First-principles data

ordered Hf<sub>0.5</sub>Zr<sub>0.5</sub>O<sub>2</sub> [Pc, monoclinic], Sr<sub>Hf</sub>–C<sub>O</sub> center, polar orthorhombic phase, Hf and Zr in alternate (001) planes, charge +1, spin 1/2, on the O site with 2 Hf and 2 Zr at a mean 2.19 Å, about C1 symmetry, nucleus: Hf with 6 O at 2.04 to 2.18 Å and 1 C at 2.36 Å, 2.36 Å from the atom with the most spin; DD-PBE0 on HSE06 geometries (remark: this charge is never the stable one; the isotropic part lacks core polarization); isotropic hyperfine coupling constant of ¹⁷⁷Hf 4.21 MHz; ¹⁷⁷Hf anisotropic hyperfine parameter b (A∥ = a + 2b) 4.07 MHz
β-silicon nitride [P6<sub>3</sub>/m, hexagonal], Hg<sub>Si</sub> center, charge 0, spin 1, about Cs symmetry, nucleus: N with 3 Si at 1.72 to 1.73 Å, 4.79 Å from the atom with the most spin, mean of 2 alike; PBEsol on HSE06 geometries; isotropic hyperfine parameter A<sub>iso</sub> of ¹⁴N 1.34 MHz; ¹⁴N dipolar HFCC A<sub>dip</sub> (A∥ = A<sub>iso</sub> + 2A_dip) 1.57 MHz; ¹⁴N nuclear quadrupole coupling constant -1.83 MHz; atomic spin population (Voronoi partitioning) 0.060 electrons
dmap dissociation from adsorbed Al(C<sub>2</sub>H<sub>5</sub>)(dmap) on Al-terminated Ni<sub>2</sub>Al<sub>3</sub>(10-11), dmap: 1-dimethylamino-2-propoxide; rev-vdW-DF2 (remark: DFT didn't follow the whole path); length of the breaking Al-O bond in the transition state 2.64 Å; modulus of the imaginary harmonic frequency of the transition structure on a rigid slab 128 1/cm; ΔE<sub>ZPE</sub>‡ for the forward reaction -0.04 eV
GaAs (gallium arsenide), H<sub>i</sub>–B<sub>Ga</sub> center, charge 0, spin 1/2, about C3v symmetry, nucleus: Ga with 4 As at 2.44 to 2.46 Å, 5.95 Å from the atom with the most spin, mean of 3 alike; DD-PBE0 on HSE06 geometries; atomic spin population (Voronoi partitioning) 0.014 electrons
hydroxylated (0001) surface of wurtzite ZnO with 5.6 bridging OH groups per nm², O atom (in C2H5OZn; bonded to C and Zn, and to Zn of the surface) of the adsorbed product of the step O-ZnEt* + H2O2 → O-Zn(OEt)* + H2O (earlier: ZnEt2 binds at O-H and loses Et as C2H6), coverage 0.92 per nm²; r²SCAN ΔSCF on r²SCAN+rVV10 geometries (remark: not checked against measurements; the slab has an unscreened polarization field; the product may have lower forms); O 1s core-electron binding energy shift (ΔCEBE) from the O with bonded neighbours H and O in H<sub>2</sub>O<sub>2</sub> vapour -6.71 eV; initial-state O 1s binding-energy shift referenced to O with H and O neighbors in gas-phase H<sub>2</sub>O<sub>2</sub> -3.66 eV; screening part of the O 1s BE shift vs. the O with H and O neighbors in gaseous H<sub>2</sub>O<sub>2</sub> -3.05 eV
Al<sub>0.25</sub>Ga<sub>0.75</sub>N/GaN(0001) with the Al<sub>0.25</sub>Ga<sub>0.75</sub>N coherently strained to the substrate, Al atom (bonded to 3 N at 1.81 Å; 2.4 Å from the defect's centre; 3.4 Å into the Al0.25Ga0.75N from the interface at the N face (000-1) of GaN) at an N vacancy (charge +3; 4.1 Å into the Al0.25Ga0.75N from the interface at the N face (000-1) of GaN) in a stack; hybrid DFT (HSE06) (remark: one small model of the interface; the alloy is an ordered stand-in); IAO partial charge on Al in the ground state 1.12 e
amorphous InZnO_x (In/Zn = 2/1), In atom (bonded to 6 O; 2.87 Å from the defect) at interstitial H (charge -1; as a hydroxyl; nearest metals Zn at 2.4 Å, Zn at 2.7 Å, Zn at 2.7 Å, In at 2.8 Å and In at 2.9 Å); DFT (r2SCAN) (remark: such values missed their lab check, which had only other elements; a learned potential made the glass; it may ionize in a larger cell; metals trap two of the electrons, and in HSE06 such forms are almost never as stable as charge +1; includes a lasting rearrangement of the glass); ¹¹⁵In quadrupolar coupling constant C_Q 100 MHz; quadrupole asymmetry parameter η 0.75
homogeneous gas-phase step Ta(N(CH<sub>3</sub>)<sub>2</sub>)5 + H ⟶ H<sub>2</sub> + Ta(CH<sub>3</sub>NCH<sub>2</sub>)(N(CH<sub>3</sub>)<sub>2</sub>)4; ωB97M-V//ωB97X-D3(BJ) (remark: this method missed its lab check on transition metals' reaction enthalpies); H(products) − H(reactants) at 298 K -66.3 kJ/mol; molar Gibbs energy change on reaction at 100 °C and a pressure of 1 bar -78.1 kJ/mol; molar Gibbs energy change on reaction at 200 °C and a pressure of 1 bar -81.6 kJ/mol; molar Gibbs energy change on reaction at 300 °C and a pressure of 1 bar -85.2 kJ/mol; molar Gibbs energy change on reaction at 400 °C and a pressure of 1 bar -88.9 kJ/mol
polar orthorhombic (Pca21) HfO2 with Sc on 3.12% of the cation sites and P on 3.12% of the cation sites, stress-free, one quasi-random Hf30ScPO64 cell, uniform polarization reversal with oxygen crossing the cation planes, through Pbcm; r²SCAN+rVV10; volume per cation site (TS) 32.40 Å3; calculated band-gap energy (at the transition state) 4.42 eV
AlN(10-10), with one NH2 on each top Al and one H on each top N, band of the wag of NH2 bonded to Al (mixed with the torsion of NH2 bonded to Al; 5 modes per cell) at the reacting site before the step N-H* + HfCl4 → N-HfCl3* + HCl, 0.9 nm² cell; HSE06-D3(BJ) (remark: not checked against measurements; this method's intensities are noisy here, and weak ones by twofold or more); IR band intensity per simulation cell (electric field along the surface normal) 0.2 km/mol
gas-phase reaction AlMeCl2(SMe2) → AlMeCl2 + Me2S; a collision-limit estimate on ωB97M(2)//PBE0-D3(BJ) (remark: not checked against measurements); upper bound on log10(k∞/s⁻¹) at 200 °C 7.4; upper bound on log10(k∞/s⁻¹) at 300 °C 9.3; upper bound on log10(k∞/s⁻¹) at 400 °C 10.6
surface reaction SiH<sub>3</sub>CH<sub>3</sub>_ad → SiH<sub>2</sub>CH<sub>3</sub>_ad + H_ad on Si-terminated WSi<sub>2</sub>(112) (tetragonal phase) in the presence of 18.5 coadsorbed W per nm², 1.24 nm² cell; optB88-vdW//rev-vdW-DF2 (remark: the same calculation in rev-vdW-DF2 missed its lab check on clean surfaces' barriers; an adsorbed state may be short-lived; it may split as it lands; the barrier may be far too high, as the path may not begin at the reactant's lowest pose; the layer is metastable; the barrier may be far too high, as the top wasn't joined to the reactant; no saddle, as the path falls straight to the products); E<sub>a</sub> along the proposed path (from the adsorbed reactant) 0.55 eV
rutile SnO<sub>2</sub>, clean (110) surface, ordered monolayer of the thiol C11H25NS (R-SH → RS* + H*, R = 11-aminoundecyl, H* on a surface anion); r²SCAN+rVV10 on rev-vdW-DF2 geometries (remark: this kind of calculation missed its lab check; sensitive to the slab's thickness); most stable coverage by energy per molecule (among 2.33, 3.11 and 4.66) 2.33 molecules/nm²
amorphous mixed oxide of indium, gallium and zinc in the atomic proportions 5:1:3, O atom (neighbours Ga at 1.82 Å (which has 4 O), In at 2.07 Å (5 O), In at 2.19 Å (6 O)), defect-free, quenched sample 5; r²SCAN ΔSCF (remark: not checked against measurements; a learned potential made the glass); O 1s core-level binding energy shift relative to the O average in the defect-free film 0.26 eV
amorphous mixed oxide of indium, gallium and zinc in the atomic proportions 5:1:6, O atom (bonded to 1 In, 1 Ga and 2 Zn at 2.01 to 2.13 Å), defect-free, quenched sample 5; HSE06 on r²SCAN geometries (remark: such values missed their lab check; a learned potential made the glass); ¹⁷O quadrupole coupling C_Q (eQV_zz/h) -1.88 MHz
rutile (titanium dioxide), Cu<sub>Ti</sub> center, net spin 4 μB at charge +1 and 3 μB at charge 0; DD-r²SCAN (remark: the same atoms are lower as another defect; depends on the cell's size); configuration-coordinate difference ΔQ between the q = +1 and q = 0 equilibrium geometries 3.23 amu^½ Å; largest single-atom relaxation between charge states +1 and 0 0.23 Å
one Cs atom on substrate-free monolayer 1H-WSe<sub>2</sub> with a W-centred vacancy including three of its first-shell Se atoms (cut from the top face); rev-vdW-DF2 on r²SCAN+rVV10 geometries (remark: the same calculation in r2SCAN+rVV10 missed its lab check; the saddle is unconfirmed); energy of the transition state for crossing the sheet, with the free atom as zero 1.41 eV; energy change from an adatom on the pristine sheet to the transition state for crossing the sheet 2.53 eV
Ru(EtCp)2 adsorbed on bare Si0.5Ge0.5(100), with buckled dimers (p(2×2)), coverage 0.82 per nm², intact; r²SCAN+rVV10 (remark: partly dissociated, with a bond stretched by over 18%; one random arrangement of the alloy); adsorbate deformation energy 6.08 eV; interaction energy between the deformed adsorbate and the deformed surface -8.73 eV; ΔE<sub>c</sub>,nl on adsorption (nonlocal dispersion term) -0.87 eV
amorphous mixed oxide of indium, gallium and zinc in the atomic proportions 1:4:1, Ga atom (bonded to 4 O at 1.84 to 1.91 Å), defect-free, quenched sample 5; DFT (r2SCAN) (remark: such values missed their lab check; a learned potential made the glass); quadrupole interaction constant C_Q of the ⁷¹Ga nucleus -14.4 MHz; quadrupole asymmetry parameter η 0.34
reactant complex of the gas-phase abstraction Cu(P(CH3)3)Cp + NH2 → Cu(P(CH2)(CH3)2)Cp + NH3, doublet; ωB97X-D3(BJ); entropy change from the isolated reactants at 298 K and 1 bar -132.0 J/(mol K); bond length d_Cu–N of the additional bond between the two reacting species 1.94 Å; Mayer bond order (MBO) of the additional Cu–N bond linking the reactants 0.81; Hirshfeld charge of the first reactant fragment 0.35 e; excess of spin-up over spin-down electrons on the first reactant's atoms 0.81
hexagonal lanthanum oxide [P-3m1, trigonal], Y<sub>La</sub>–Ge<sub>La</sub> center, charge 0, spin 1/2, about Cs symmetry, nucleus: La with 7 O at 2.38 to 2.72 Å, 3.91 Å from the atom with the most spin, mean of 2 alike; PBEsol on HSE06 geometries (remark: this charge is never the stable one; the isotropic part lacks core polarization); A<sub>iso</sub>(¹³⁹La) 10.7 MHz; b(¹³⁹La) (A∥ = a<sub>iso</sub> + 2b) 1.37 MHz
V<sub>2</sub>N (divanadium nitride) [P-31m, trigonal], Cd<sub>V</sub> center; DFT (r2SCAN) (remark: not checked against measurements); Cd impurity formation energy, referenced to bulk Cd and bulk V 4.38 eV
m-zirconia, Ga<sub>Zr</sub> center, charge 0, spin 1/2, about C1 symmetry, nucleus: O with 1 Ga at 1.91 Å and 2 Zr at 2.03 to 2.15 Å, 2.74 Å from the atom with the most spin; r²SCAN on HSE06 geometries (remark: a lower, rearranged state exists); ¹⁷O NQCC -2.05 MHz; atomic spin population (Voronoi partitioning) 0.031 electrons
ordered Ga<sub>0.75</sub>Al<sub>0.25</sub>P [P-43m, cubic], Sb<sub>Al</sub> center, an ordered alloy; hybrid DFT (HSE06); zero-phonon line for hole capture in charge state +1 1.23 eV; d<sub>FC</sub> (hole capture, initial charge state +1) 0.27 eV; average phonon energy for hole capture in charge state +1 37 meV; S (Huang–Rhys, lower bound) for h⁺ capture at q = +1 7.4; classical barrier for nonradiative hole capture in charge state +1 0.83 eV; PL band maximum ħω_max for radiative capture of a VBM hole in charge state +1 0.96 eV
(100) surface of β-ZrF<sub>4</sub>, ligand transfer F* + SiCl4 → Cl* + SiFCl3, which hands Cl to a top Zr atom (originally bonded to 6 F; already with 2 Cl in place of as many F), 1.54 nm² cell; transition-state theory on RPBE//r²SCAN+rVV10 (remark: r2SCAN+rVV10 missed its lab check on barriers); log10 of the rate of passing over the activation barrier in s⁻¹ per available site, gas reactant at 1 Torr, 150 °C -29.2; log10 of the rate of passing over the activation barrier in s⁻¹ per available site, gas reactant at 1 Torr, 250 °C -23.5; log10 of the rate of passing over the activation barrier in s⁻¹ per available site, gas reactant at 1 Torr, 350 °C -19.5
amorphous mixed oxide of indium, gallium and zinc in the atomic proportions 2:3:1, O atom (neighbours Ga at 1.83 Å (which has 4 O), Ga at 1.87 Å (4 O), In at 2.20 Å (6 O); 3.54 Å from the defect) at interstitial H (charge -1; as H on metal; nearest metals Zn at 1.6 Å, Zn at 1.8 Å, In at 2.6 Å, Ga at 3.1 Å and Ga at 3.4 Å); LAK on r²SCAN geometries (remark: such values missed their lab check; a learned potential made the glass; usually not the lowest form at this charge; includes a lasting rearrangement of the glass); ¹⁷O quadrupole coupling C_Q (eQV_zz/h) 3.81 MHz; quadrupole asymmetry parameter η 0.88
Si(100)-(2×1):H with one H bonded to each Si of every dimer, band of the bend of SiH bonded to three Si (8 modes per cell) at the reacting site before the step Si-H* + Mo(NtBu)2(NMe2)2 → Si-Mo(NtBu)2(NMe2)* + HNMe2, 1.2 nm² cell; DFT (PBEsol) (remark: not checked against measurements; rough, from few k-points); IR band intensity per simulation cell (sum over both field directions parallel to the surface) 2300 km/mol
nitrogen atom adsorbed on the Si/Ti termination of Ti<sub>5</sub>Si<sub>3</sub>(0001), the most weakly bound atom of an adsorbed layer of 4.2 N atoms/nm² (2 per cell), with the others left on the surface, most stable site; rev-vdW-DF2 (remark: metastable, as a structure with one of the layer's atoms under the surface lies lower); max. host atom displacement (combined effect of all N in the cell) 0.48 Å; host-lattice strain energy per cell due to all N atoms 0.89 eV
amorphous InGaO_x (In/Ga = 2/1), O atom (bonded to 1 In and 2 Ga; 2.67 Å from the defect) at two interstitial H from a split H2 (charge 0; as one H on metal and a hydroxyl; the metals nearest to either H are In at 1.7 Å, Ga at 2.5 Å, In at 2.7 Å, In at 2.8 Å and In at 3.0 Å); HSE06 on r²SCAN geometries (remark: such values missed their lab check; a learned potential made the glass); ¹⁷O quadrupole coupling C_Q (eQV_zz/h) 5.70 MHz
cubic boron nitride, C<sub>N</sub>–C<sub>B</sub> center, in its lowest form at each charge; DD-r²SCAN (remark: not checked against measurements); minimum principal component of the elastic dipole tensor for q = 0 (positive = expansive) 0.3 eV; P<sub>2</sub> (q = 0), elastic dipole tensor eigenvalue with P<sub>1</sub> ≤ P<sub>2</sub> ≤ P<sub>3</sub> (positive for expansion) 0.6 eV; P<sub>1</sub> in the 0 charge state (elastic dipole principal values ordered P<sub>1</sub> ≥ P<sub>2</sub> ≥ P<sub>3</sub>, positive for dilatation of the crystal) 0.6 eV
NH<sub>2</sub>O⁻-induced splitting of SiH<sub>2</sub>(GeH<sub>3</sub>)-GeH<sub>3</sub> (SiGe model cluster) at its Si–Ge bond under aqueous conditions, 3 further explicit waters, etchant at 1 mol/L, associative path; ωB97M-V/C-PCM//B3LYP-D4 (remark: this method missed its lab check; the change with temperature is unreliable; ωB97M-V's barriers for Ge and SiGe are far above those from measured etch rates); log10 of the reaction rate per bond in 1/s from the Eyring equation at 80 °C with 1 M etchant 6.6
subsurface interstitial C under the Al-terminated Al3Ta(110) surface, 1.4 C atoms/nm², most stable site up to 2.15 Å deep; rev-vdW-DF2; greatest distance moved by a host atom 0.27 Å; deformation energy E<sub>def</sub> of the host lattice 0.43 eV